1. cubic diamond (C), H_i-C_i complex, charge -1, Cs symmetry, local vibrational mode: the 3rd highest of 7 found about its light atoms, a bend or wag of H across its bond to C: r²SCAN harmonic vibrational frequency shift on substituting ¹³C for the defect's ¹²C -6.6 cm^-1, harmonic isotopic shift Δν relative to ¹²C on ¹³C labeling of a single site 1.31 Å from the C of the defect -8.2 cm^-1
2. the gas-phase ion-pair formation e⁻ + SiH2BrI → SiH2Br⁺ + I⁻ + e⁻: CCSD(T)//ωB97X-D3(BJ) (remark: not checked against measurements) reaction threshold energy from thermochemistry at 0 K 7.90 eV
3. the reaction SiH* → H* + Si* on Rh(111) precovered with 7.9 CO per nm², 1.01 nm² cell: rev-vdW-DF2 (remark: this method missed its lab check on clean surfaces' barriers; the barrier may be too high, as the path starts above the reactants' lowest state) activation energy from the adsorbed reactant 0.47 eV, reverse E_a relative to isolated adsorbed products 0.33 eV
4. appearance of I⁺ from gaseous LaI2(OH) under electron impact (co-products: LaI(OH) + 2 e⁻): ωB97M-V//ωB97X-D3(BJ) (remark: not checked against measurements; includes a large, rough spin-orbit shift) reaction threshold energy from thermochemistry at 0 K 14.27 eV
5. bare (111)-oriented silver surface, ordered monolayer of the thiol C10H5F17S (R-SH → RS* + ½ H2, R = 1H,1H,2H,2H-perfluorodecyl), coverage 2.78 molecules nm⁻², 1 per surface cell: rev-vdW-DF2 (remark: without the metal adatoms that real thiolates bind) tail gauche bond count 0 per cell, average number of bonds between adsorbate and surface, N_b 2 per molecule, bond length ⟨r(S_mol–Ag_surf)⟩ 2.52 Å
6. reaction [Ga(H2O)6]³⁺ + C4H4O5²⁻ ⇌ [Ga(C4H4O5)(H2O)3]⁺ + 3 H2O in aqueous solution, ligand, in any protonation state: L-malate: PBE0-D3(BJ)/SMD//B3LYP-D4 with no outer waters (remark: the same calculation in ωB97M-V/SMD missed its lab check; the method's mean absolute error on like measurements is 8.8 log units) binding constant expressed as log10 K at 25 °C 24.2
7. monoclinic HfO2 (P21/c), P_O, O site with 3 Hf ligands, mean bond length 2.08 Å, net spin moment 1 μB when the charge is +2 and 0 μB when it is +1, metastable geometry at charge +1: DD-r²SCAN (remark: it has rearranged away from the named sites; one charge is never the lowest (negative U)) (2+/+) defect level above the top of the valence band 3.12 eV, (2+/+) defect level below the bottom of the conduction band 3.46 eV
8. SnF4 (001) surface, reaction Sn* + F* + HCOOH(g) → Sn(HCOO)* + HF(g) at a top Sn atom (originally bonded to 6 F), 1.65 nm² surface cell: rev-vdW-DF2//r²SCAN+rVV10 (remark: not checked against measurements) reaction energy of the ligand's uptake -0.05 eV
9. isolated neutral He–Ru diatomic system, lowest state found, E(AB) − E(A) − E(B): scalar-relativistic Hartree-Fock (remark: not checked against measurements) interaction energy ΔE_int at 2.2 Å 0.410 eV, interaction energy ΔE_int at 2.4 Å 0.274 eV, interaction energy ΔE_int at 2.6 Å 0.184 eV, interaction energy ΔE_int at 2.8 Å 0.122 eV, interaction energy ΔE_int at 3 Å 0.081 eV
10. loss of one H atom from adsorbed AlH(CH3)2I to the surface, forming Al(CH3)2I* and H*, on Al-terminated Al3Ti(110): rev-vdW-DF2 (remark: this method puts whole depositions too far uphill; a bond is so stretched that an adsorbate may be little more than its pieces; an adsorbate has partly split) surface reaction energy ΔE, each adsorbate in its own cell 0.10 eV
11. Zr2Si (I4/mcm): RPBE (remark: not checked against measurements) square of the intraband plasma energy along the a axis 7.42 eV², c-axis Drude plasma energy squared 21.5 eV²
12. amorphous In-Zn oxide (In:Zn = 2:1), In atom (bonded to 5 O; 3.65 Å from the defect) at interstitial H (charge +1; as a hydroxyl; nearest metals Zn at 2.7 Å, In at 2.7 Å, In at 2.9 Å, Zn at 3.0 Å and In at 3.2 Å): HSE06 on r²SCAN geometries (remark: such values missed their lab check, which had only other elements; a learned potential made the glass) ¹¹⁵In C_Q 221 MHz
13. CHCHCCHO* dissociation to CHCHCCH* + O* at the (111) surface of copper: RPBE//rev-vdW-DF2 activation energy from the adsorbed reactant 2.10 eV
14. amorphous HfO2 on monolayer MoS2, O atom (bonded to 2 Hf at 1.94 to 1.99 Å with an angle of 110°; 0.0 Å from the defect's centre; 1.2 Å into the amorphous HfO2 from the interface) at an O dangling bond (backed by two Hf) (charge -1; 1.2 Å into the amorphous HfO2 from the interface) in a stack: HSE06 ΔSCF on HSE06+D3(BJ) geometries (remark: atoms' shifts narrowly missed their lab check; one small model of the interface) O 1s core-level shift with respect to the mean binding energy in the interior of a-HfO2 without the defect -0.98 eV
15. β-Si3N4 (P63/m), interstitial Ti, net spin 1 μB at charge -1 and 0 μB at charge -2: HSE06 (remark: one charge is never the lowest (negative U); a lower electronic state was found; such values missed their lab check) emission FWHM at 0 K for hole capture in charge state -2 0.61 eV
16. bare W(110) vs. hydroxylated m-ZrO2(-111), σ(μ-OH) = 4.5 nm⁻², initial uptake of tetrakis(dimethylamido)hafnium after the inhibitor butanal (100 Pa; a full layer wherever it stays), p_precursor = 10 Pa: transition-state theory on r²SCAN+rVV10 (no better than guessing on published processes) (remark: this method missed its lab check on sticking probabilities; first steps on ideal surfaces, not a film's selectivity; this approach missed its lab check on selectivity; uptake on W(110) may be too high; uptake on ZrO2 is rough) log10 uptake rate on W(110) minus log10 uptake rate on ZrO2 at 150 °C -6.1, log10 uptake rate on W(110) minus log10 uptake rate on ZrO2 at 250 °C -16.5, log10 uptake rate on W(110) minus log10 uptake rate on ZrO2 at 350 °C -15.5
17. Si dangling bond back-bonded to two Si atoms and one O atom near the interface of the HfO2/nitrided SiO2/Si(001) stack, 0.4 Å into the Si from interface 4, the lower (001) face of Si against SiO2, total charge 0, reaction: Si• + H2 → Si-H + H: HSE06 (remark: one path at one site in one model; the released atom ends up bonded, not free; this method missed its lab check) initial-state energy relative to the isolated neutral dangling bond and gas-phase H2 0.01 eV, ΔE_rxn (separated reactants → separated products) 0.88 eV
18. the reaction Ti(NH2)Cl2* → Ti(NH2)Cl* + Cl* on N/Ti-terminated TiN(100): optB88-vdW//rev-vdW-DF2 (remark: the same calculation in rev-vdW-DF2 missed its lab check) activation energy from the adsorbed reactant 0.82 eV
19. zinc blende GeSi (F-43m), W_Ge: HSE06 nearest-neighbor W-Si distance (charge state 0) 2.43 Å, magnitude of the W displacement from its lattice site for defect charge 0 0.11 Å
20. alpha-quartz SiO2 (P3221), Va_O, N↑ − N↓ equivalent to 0 μB at q = 0 and 1 μB at q = -1: DD-r²SCAN (remark: the same atoms are lower as another defect; such values missed their lab check) energy released on relaxing charge state 0 from the equilibrium geometry of charge state -1 to its own 2.03 eV, Huang–Rhys factor for lattice relaxation after the charge-state change -1 → 0, evaluated in charge state 0 66, effective phonon energy ħΩ in charge state 0, along the 0/-1 configuration coordinate 27 meV, effective phonon energy ħΩ in charge state -1, along the 0/-1 configuration coordinate 29 meV, emission FWHM at 0 K for hole capture in charge state -1 0.67 eV
21. orthorhombic Hf0.5Zr0.5O2 between W(001) electrodes with 6.0 more O per nm², interstitial O (in the electrode's outer plane that the polarization points away from; nearest its centre are O at 0.0 Å, W at 1.9 Å and W at 2.0 Å) in a stack: PBEsol on r²SCAN geometries (remark: atoms' shifts narrowly missed their lab check; one small model of the interface; the stack has a lower, rebuilt form) initial-state Hf 4f binding energy shift due to the defect, for a single atom 3.8 Å from the defect centre 0.05 eV
22. gas-phase reaction [GaF]2 → 2 GaF: a collision-limit estimate on ωB97M(2)//PBE0-D3(BJ) (remark: not checked against measurements) upper bound on log10(k∞/s⁻¹) at 200 °C 7.0, upper bound on log10(k∞/s⁻¹) at 300 °C 8.6, upper bound on log10(k∞/s⁻¹) at 400 °C 9.7
23. Si2N2O (Cmc21), Va_Si-O_N complex, charge -2, spin 1/2, about C1 symmetry, nucleus: N with 2 Si at 1.66 Å, with the most spin: PBEsol on HSE06 geometries ¹⁴N Fermi contact hyperfine constant 27.2 MHz, ¹⁴N dipolar HFCC A_dip (A∥ = A_iso + 2A_dip) 26.0 MHz, ¹⁴N nuclear quadrupole coupling constant 3.32 MHz, local spin population from Voronoi analysis 0.541 electrons
24. appearance of H⁺ from gaseous TaH2Cl under electron impact (co-products: TaHCl + 2 e⁻): B2GP-PLYP-D3(BJ)//ωB97X-D3(BJ) (remark: not checked against measurements; a ground state's spin is unsure) reaction threshold energy from thermochemistry at 0 K 16.77 eV
25. 5-layer stack of MoS2 in AbA CaC AcA CaC AcA stacking, site letters run upward through the stack, cations lowercase and anions uppercase: optB86b-vdW (remark: not checked against measurements) avg. ESP at layer 2 atoms minus avg. ESP at layer 1 atoms (bottom-up numbering) 64.1 mV, avg. ESP at layer 3 atoms minus avg. ESP at layer 2 atoms (bottom-up numbering) 0.0 mV, avg. ESP at layer 4 atoms minus avg. ESP at layer 3 atoms (bottom-up numbering) -0.1 mV, avg. ESP at layer 5 atoms minus avg. ESP at layer 4 atoms (bottom-up numbering) -7.6 mV
26. the gas-phase oxidative addition Ir(acac) + CH3OH → IrH(CH3O)(acac), acac: acetylacetonate: transition-state theory with Eckart tunneling on r²SCAN-D4//ωB97X-D3(BJ) (remark: the same calculation in ωB97M-V missed its lab check on rates; in ωB97M-V at 300 °C it's limited by collisions, so only an upper bound; overstated, as the saddle lies below the reactants; may be far slower at low pressure) decadic logarithm of the reaction rate constant in cm³ per molecule per second at 100 °C in the high-pressure limit -9.4, decadic logarithm of the reaction rate constant in cm³ per molecule per second at 200 °C in the high-pressure limit -9.3, decadic logarithm of the reaction rate constant in cm³ per molecule per second at 300 °C in the high-pressure limit -9.3, decadic logarithm of the reaction rate constant in cm³ per molecule per second at 400 °C in the high-pressure limit -9.3
27. gas-phase reaction HfCp2Cl2 + H2O → HfCp2Cl(OH) + HCl: r²SCAN-D4//PBE0-D3(BJ) (remark: not checked against measurements) 298 K reaction enthalpy 40.9 kJ mol⁻¹
28. polar Pca2₁ ZrO2 with cation-site fractions of 3.12% La and 3.12% Ta, cell and ions relaxed to zero stress, single Zr30LaTaO64 SQS cell: HSE06 (remark: not checked against measurements) unit-cell parameter a 5.283 Å, b-axis lattice constant 5.074 Å, unit-cell parameter c 5.100 Å
29. MgO, C_O, charge +3, spin 1/2, about Cs symmetry, nucleus: O with 1 C at 1.43 Å and 5 Mg at 2.11 to 2.41 Å, 1.43 Å from the atom with the most spin, mean of 2 alike: r²SCAN on HSE06 geometries (remark: this charge is never the stable one; in a test radical the isotropic part was over 25% off the all-electron value) isotropic ¹⁷O hyperfine constant A_iso -24.3 MHz, axial component of the ¹⁷O hyperfine tensor, (A∥ − A_iso)/2 -17.3 MHz
30. isolated neutral V–Ga diatomic system, lowest state found, E(AB) − E(A) − E(B): scalar-relativistic ωB97M-V (remark: not checked against measurements) interaction energy ΔE_int at 1.2 Å 39.10 eV, interaction energy ΔE_int at 1.3 Å 25.55 eV, interaction energy ΔE_int at 1.4 Å 16.97 eV, interaction energy ΔE_int at 1.5 Å 11.08 eV, interaction energy ΔE_int at 1.6 Å 7.197 eV, interaction energy ΔE_int at 1.8 Å 2.521 eV
31. isolated slab with 6 metal-atom layers built from bulk ferroelectric Pca21 Hf0.5Zr0.5O2 in the (001) orientation, adsorbed NH2⁻/H⁺ pairs at 1 per 26 Å² (anion on the positive face, cation on the negative), alternately stacked Hf and Zr planes, polar direction parallel to c: one-shot HSE06 on r²SCAN+rVV10 orbitals and geometries (remark: not checked against measurements; sensitive to the arrangement of H; the k-mesh can miss a band edge) ionization potential (IP) on the positive-polarization side 5.91 eV, ionization energy of the negative polar surface 7.14 eV, electron affinity (positive polarization face) 1.14 eV, electron affinity of the negative polar surface 2.36 eV, computed energy gap (counting any surface states) 4.77 eV
32. isolated neutral H–Au diatomic system, in the lowest electronic state located: scalar-relativistic r²SCAN ε_HOMO(R = 0.07 Å) -6.86 eV, ε_HOMO(R = 0.1 Å) -6.87 eV, ε_HOMO(R = 0.125 Å) -6.87 eV, ε_HOMO(R = 0.15 Å) -6.87 eV, ε_HOMO(R = 0.2 Å) -6.88 eV, ε_HOMO(R = 0.25 Å) -6.91 eV